First-principles data

With r2SCAN, we obtain for Sr9YAg4Zn2 (space group Cm, monoclinic) (middle one of the dopant pairs) (remark: doubtful: the cell, or its vacuum, may be too small for this result) a pair binding energy (negative = bound) of 0.102 eV.

With r2SCAN, we obtain for Y2IrSi2 (space group C2/m, monoclinic) a unit-cell parameter a of 10.61 Å, a cell length b of 4.206 Å and a lattice parameter c of 10.05 Å.

Calculations on MoWSb3 (space group Cm, monoclinic) with r2SCAN yield a theoretical Eg of 0.00 eV.

Calculations on a (100) film of Rh2InSn (about 9 Å thick ({110} on the underlying cubic axes)) with r2SCAN yield a WF of 4.63 eV.

Calculations on Rh3CoRu3Ti (space group Pmm2) with PET-OMat-S (machine-learned potential) yield a formation energy from the elements of -0.11 eV per atom.

Calculations on Hf2TaS4Se2 (space group P3m1, trigonal) with r2SCAN+rVV10 yield a density of states within about 0.4 eV of the Fermi energy of 0.258 states/eV per atom.

Calculations on the (010) surface of RuPSe (space group P2_1/c, monoclinic) (11.8-Å-thick slab) with sX-LDA yield an ionization energy of 5.10 eV.

With AM05+U, we obtain for Ba2ZrGeO6 (space group Fm-3m, cubic) a theoretical maximum bandgap in the neighbourhood of the Fermi energy of 3.857 eV and a theoretical electronic gap between occupied and empty levels of 3.857 eV.